DFT-r2SCAN run on aluminum phosphide (AlP) (P4_2/mnm, tetragonal), +3% axial strain along [001] at fixed cross-section finished: mean nearest-neighbor separation = 2.389 Å, minimum first-shell distance around P = 2.389 Å, d_max from P to its first coordination shell = 2.401 Å
TM run on InAl7N5AsP2 (Pm) finished: average volume per atom = 14.3 A^3/atom
DFT (LDA) run on Al2N4SnZn (I-4, tetragonal) (remark: doubtful: it includes the strain energy of another functional's geometry) finished: formation enthalpy = -0.96 eV per atom
PET-OMat-S (machine-learned potential) run on KLa2NbO6 (C2/m), +1.5% biaxial strain in the (010) plane finished: average volume per atom = 16.5 A^3/atom